r2SCAN run on amorphous indium-zinc oxide (2:1 In:Zn), Zn atom (bonded to 5 O at 2.02 to 2.10 Å), defect-free, melt-quenched sample 3 (remark: such values missed their lab check; a learned potential made the glass) finished: ⁶⁷Zn quadrupole coupling constant (C_Q) = 20.8 MHz, quadrupole asymmetry parameter η = 0.28
HSE06 on r²SCAN geometries run on amorphous gallium-zinc oxide (1:2 Ga:Zn), Zn atom (bonded to 4 O at 1.93 to 2.00 Å), defect-free, melt-quenched sample 5 (remark: such values missed their lab check; a learned potential made the glass) finished: ⁶⁷Zn quadrupole coupling constant (C_Q) = -11.4 MHz
HSE06 on r²SCAN geometries run on amorphous phase of In-Ga-Zn-O with 1:4:1 cation stoichiometry, Zn atom (bonded to 4 O at 1.92 to 2.08 Å), defect-free, melt-quenched sample 6 (remark: such values missed their lab check; a learned potential made the glass) finished: ⁶⁷Zn quadrupole coupling constant (C_Q) = -24.1 MHz
r2SCAN run on amorphous indium-zinc oxide (1:3 In:Zn), Zn atom (bonded to 4 O; 3.88 Å from the defect) at an O vacancy with one H 3.0 Å away (charge -1; as H on metal; the missing O was bonded to 1 In and 3 Zn; the metals nearest to the vacant site are Zn at 1.4 Å, Zn at 1.5 Å, In at 2.1 Å, Zn at 2.5 Å and Zn at 3.2 Å) (remark: such values missed their lab check; a learned potential made the glass; it may ionize in a larger cell; metals trap two of the electrons, and in HSE06 such forms are almost never as stable as charge +1) finished: ⁶⁷Zn quadrupole coupling constant (C_Q) = 20.9 MHz, quadrupole asymmetry parameter η = 0.73
HSE06 on r²SCAN geometries run on amorphous phase of In-Ga-Zn-O with 2:1:2 cation stoichiometry, Zn atom (bonded to 4 O at 1.91 to 2.03 Å), defect-free, melt-quenched sample 7 (remark: such values missed their lab check; a learned potential made the glass) finished: ⁶⁷Zn quadrupole coupling constant (C_Q) = 28.4 MHz
r2SCAN run on amorphous gallium-zinc oxide (1:5 Ga:Zn), Zn atom (bonded to 4 O; 2.48 Å from the defect) at an O vacancy holding two H (charge +2; as one H on metal and a hydroxyl; the missing O was bonded to 1 Ga and 3 Zn; nearest metals Ga at 1.8 Å, Zn at 1.9 Å, Zn at 2.5 Å, Ga at 3.2 Å and Zn at 3.2 Å) (remark: such values missed their lab check; a learned potential made the glass) finished: ⁶⁷Zn quadrupole coupling constant (C_Q) = -26.4 MHz, quadrupole asymmetry parameter η = 0.22
r2SCAN run on amorphous indium-zinc oxide (1:5 In:Zn), Zn atom (bonded to 4 O; 3.68 Å from the defect) at interstitial H (charge -1; as H on metal; nearest metals In at 1.8 Å, Zn at 2.7 Å, In at 2.8 Å, Zn at 2.9 Å and Zn at 2.9 Å) (remark: such values missed their lab check; a learned potential made the glass; usually not the lowest form at this charge; includes a lasting rearrangement of the glass; the sign means little, as η is near 1) finished: ⁶⁷Zn quadrupole coupling constant (C_Q) = 7.0 MHz, quadrupole asymmetry parameter η = 0.92
HSE06 on r²SCAN geometries run on amorphous phase of In-Ga-Zn-O with 2:1:3 cation stoichiometry, Zn atom (bonded to 5 O at 1.98 to 2.20 Å), defect-free, melt-quenched sample 4 (remark: such values missed their lab check; a learned potential made the glass) finished: ⁶⁷Zn quadrupole coupling constant (C_Q) = -13.5 MHz
r2SCAN run on amorphous phase of In-Ga-Zn-O with 4:2:3 cation stoichiometry, Zn atom (bonded to 4 O; 2.72 Å from the defect) at an O vacancy (charge +2; the missing O was bonded to 1 In, 1 Ga and 1 Zn; nearest metals In at 2.3 Å, Zn at 2.7 Å, Zn at 2.7 Å, Ga at 3.2 Å and Ga at 3.4 Å) (remark: such values missed their lab check; a learned potential made the glass; includes a lasting rearrangement of the glass) finished: ⁶⁷Zn quadrupole coupling constant (C_Q) = -38.2 MHz, quadrupole asymmetry parameter η = 0.42
LAK on r²SCAN geometries run on amorphous gallium-zinc oxide (1:1 Ga:Zn), Zn atom (bonded to 4 O; 3.66 Å from the defect) at an O vacancy holding two H (charge +2; as one H on metal and a hydroxyl; the missing O was bonded to 2 Ga and 1 Zn; nearest metals Ga at 1.5 Å, Zn at 2.4 Å, Ga at 2.5 Å, Zn at 3.1 Å and Zn at 3.3 Å) (remark: such values missed their lab check; a learned potential made the glass) finished: ⁶⁷Zn quadrupole coupling constant (C_Q) = 31.5 MHz
HSE06 on r²SCAN geometries run on amorphous phase of In-Ga-Zn-O with 1:3:6 cation stoichiometry, Zn atom (bonded to 4 O; 3.70 Å from the defect) at interstitial H (charge +1; as a hydroxyl; nearest metals Zn at 2.5 Å, Zn at 2.5 Å, Zn at 2.6 Å, Ga at 3.1 Å and In at 3.6 Å) (remark: such values missed their lab check; a learned potential made the glass; includes a lasting rearrangement of the glass) finished: ⁶⁷Zn quadrupole coupling constant (C_Q) = 29.3 MHz
LAK on r²SCAN geometries run on amorphous gallium-zinc oxide (2:1 Ga:Zn), Zn atom (bonded to 4 O; 2.60 Å from the defect) at interstitial H (charge +1; as a hydroxyl; nearest metals Ga at 2.3 Å, Ga at 2.4 Å, Ga at 2.6 Å, Zn at 2.6 Å and Zn at 3.0 Å) (remark: such values missed their lab check; a learned potential made the glass) finished: ⁶⁷Zn quadrupole coupling constant (C_Q) = 25.9 MHz
LAK on r²SCAN geometries run on amorphous phase of In-Ga-Zn-O with 5:1:3 cation stoichiometry, Zn atom (bonded to 5 O; 3.98 Å from the defect) at an O vacancy (charge 0; the missing O was bonded to 2 In and 2 Zn; nearest metals Zn at 1.6 Å, Zn at 1.7 Å, In at 2.0 Å, In at 2.3 Å and Ga at 3.3 Å) (remark: such values missed their lab check; a learned potential made the glass; the structure isn't a minimum in HSE06) finished: ⁶⁷Zn quadrupole coupling constant (C_Q) = -20.4 MHz
HSE06 on r²SCAN geometries run on a-InGaZnO4 (cooling rate 3 K/ps), Zn atom (bonded to 4 O; 3.73 Å from the defect) at an O vacancy with one H 4.4 Å away (charge +1; as H on metal; the missing O was bonded to 2 Ga and 1 Zn; the metals nearest to the vacant site are Ga at 1.8 Å, Ga at 2.0 Å, Zn at 2.7 Å, Zn at 2.9 Å and Zn at 3.2 Å) (remark: such values missed their lab check; a learned potential made the glass) finished: ⁶⁷Zn quadrupole coupling constant (C_Q) = -22.9 MHz
HSE06 on r²SCAN geometries run on amorphous In-Ga-Zn oxide (In:Ga:Zn = 2:3:1), Zn atom (bonded to 4 O; to 5 O without the defect; 2.34 Å from the defect) at an O vacancy holding one H (charge +1; as H on metal; the missing O was bonded to 2 In, 1 Ga and 1 Zn; nearest metals Ga at 2.1 Å, In at 2.2 Å, Zn at 2.3 Å, In at 2.9 Å and Ga at 3.5 Å) (remark: such values missed their lab check; a learned potential made the glass) finished: ⁶⁷Zn quadrupole coupling constant (C_Q) = 26.6 MHz
r2SCAN run on amorphous gallium-zinc oxide (5:1 Ga:Zn), Zn atom (bonded to 4 O at 1.91 to 2.07 Å), defect-free, melt-quenched sample 3 (remark: such values missed their lab check; a learned potential made the glass) finished: ⁶⁷Zn quadrupole coupling constant (C_Q) = -13.5 MHz, quadrupole asymmetry parameter η = 0.59
HSE06 on r²SCAN geometries run on amorphous indium-zinc oxide (1:2 In:Zn), Zn atom (bonded to 4 O at 1.93 to 2.01 Å), defect-free, melt-quenched sample 3 (remark: such values missed their lab check; a learned potential made the glass) finished: ⁶⁷Zn quadrupole coupling constant (C_Q) = -15.5 MHz
LAK on r²SCAN geometries run on amorphous phase of In-Ga-Zn-O with 1:1:2 cation stoichiometry, Zn atom (bonded to 4 O; 2.95 Å from the defect) at an O vacancy with one H 2.4 Å away (charge -1; as H on metal; the missing O was bonded to 1 In, 1 Ga and 2 Zn; the metals nearest to the vacant site are Zn at 1.5 Å, Zn at 1.6 Å, In at 2.0 Å, Ga at 3.0 Å and Ga at 3.6 Å) (remark: such values missed their lab check; a learned potential made the glass; it may ionize in a larger cell; metals trap two of the electrons, and in HSE06 such forms are almost never as stable as charge +1; includes a lasting rearrangement of the glass) finished: ⁶⁷Zn quadrupole coupling constant (C_Q) = 22.8 MHz
r2SCAN run on amorphous In-Ga-Zn oxide (In:Ga:Zn = 3:2:1), Zn atom (bonded to 5 O at 1.91 to 2.22 Å), defect-free, quenched sample 5 (remark: such values missed their lab check; a learned potential made the glass) finished: ⁶⁷Zn quadrupole coupling constant (C_Q) = -14.0 MHz, quadrupole asymmetry parameter η = 0.82
r2SCAN run on amorphous phase of In-Ga-Zn-O with 1:1:4 cation stoichiometry, Zn atom (bonded to 4 O at 1.87 to 2.11 Å), defect-free, melt-quenched sample 5 (remark: such values missed their lab check; a learned potential made the glass) finished: ⁶⁷Zn quadrupole coupling constant (C_Q) = -29.3 MHz, quadrupole asymmetry parameter η = 0.30
r2SCAN run on amorphous indium-zinc oxide (1:1 In:Zn), Zn atom (bonded to 4 O; 2.70 Å from the defect) at interstitial H (charge -1; as H on metal; nearest metals Zn at 1.6 Å, In at 2.0 Å, In at 2.7 Å, Zn at 2.7 Å and Zn at 2.8 Å) (remark: such values missed their lab check; a learned potential made the glass; usually not the lowest form at this charge; includes a lasting rearrangement of the glass) finished: ⁶⁷Zn quadrupole coupling constant (C_Q) = 32.7 MHz, quadrupole asymmetry parameter η = 0.68
HSE06 on r²SCAN geometries run on amorphous phase of In-Ga-Zn-O with 10:1:1 cation stoichiometry, Zn atom (bonded to 4 O; 3.42 Å from the defect) at an O vacancy holding one H (charge -1; as H on metal; the missing O was bonded to 4 In; nearest metals In at 2.0 Å, In at 2.0 Å, In at 2.5 Å, In at 2.5 Å and Zn at 3.4 Å) (remark: such values missed their lab check; a learned potential made the glass; it may ionize in a larger cell; metals trap two of the electrons, and in HSE06 such forms are almost never as stable as charge +1; the sign means little, as η is near 1) finished: ⁶⁷Zn quadrupole coupling constant (C_Q) = 14.6 MHz
r2SCAN run on amorphous phase of In-Ga-Zn-O with 5:1:6 cation stoichiometry, Zn atom (bonded to 4 O; 2.58 Å from the defect) at an O vacancy (charge +2; the missing O was bonded to 4 Zn; nearest metals Zn at 2.5 Å, Zn at 2.6 Å, Zn at 2.6 Å, Zn at 2.9 Å and Zn at 3.0 Å) (remark: such values missed their lab check; a learned potential made the glass) finished: ⁶⁷Zn quadrupole coupling constant (C_Q) = 33.7 MHz, quadrupole asymmetry parameter η = 0.26
HSE06 on r²SCAN geometries run on amorphous In-Ga-Zn oxide (In:Ga:Zn = 3:1:1), Zn atom (bonded to 4 O; to 3 O without the defect; 3.83 Å from the defect) at an O vacancy (charge +2; the missing O was bonded to 2 In and 2 Zn; nearest metals Zn at 2.1 Å, In at 2.2 Å, In at 2.4 Å, Zn at 3.1 Å and In at 3.8 Å) (remark: such values missed their lab check; a learned potential made the glass) finished: ⁶⁷Zn quadrupole coupling constant (C_Q) = 35.1 MHz
HSE06 on r²SCAN geometries run on amorphous phase of In-Ga-Zn-O with 1:2:1 cation stoichiometry, Zn atom (bonded to 5 O; 3.37 Å from the defect) at interstitial H (charge -1; as H on metal; nearest metals Ga at 1.6 Å, Zn at 2.2 Å, Zn at 2.6 Å, Ga at 3.1 Å and Ga at 3.2 Å) (remark: such values missed their lab check; a learned potential made the glass; usually not the lowest form at this charge; includes a lasting rearrangement of the glass) finished: ⁶⁷Zn quadrupole coupling constant (C_Q) = 24.0 MHz